Computed values

DFT (r2SCAN) predicts that cubic Ti4C3N (Pm-3m) has a magnetization M of 0.0 μB per atom. DFT (r2SCAN) predicts that LaAsP4 (P-1) has a magnetization M of 0.0 μB per atom. DFT (r2SCAN) gives B20 RuGe (P213) a magnetization M of 0.0 μB per atom. DFT (r2SCAN) predicts that ScHf3Ni2Si4 (Cm) has a magnetization M of 0.0 μB per atom.